With RPBE ΔSCF on r²SCAN+rVV10 geometries, we obtain for a surface Rh atom (bonded to H and 9 Rh; level with the adsorbate-free surface's top heavy atom; one of 7 alike) beside the adsorbed product of the step SiH3* → SiH2* + H* (earlier: SiH4 dissociates at its bond to H) on bare (111)-oriented rhodium surface (areal coverage of 1.01 per square nanometer) (remark: its lab check passed, but had no case like this; two H had left the Si atom beforehand, which the equation doesn't show; the product may have lower forms) a Rh 3d5/2 binding energy (referenced to the Fermi level, calibrated to one measured line) of 306.84 eV and a Rh 3d5/2 CLS relative to the substrate component of -0.38 eV.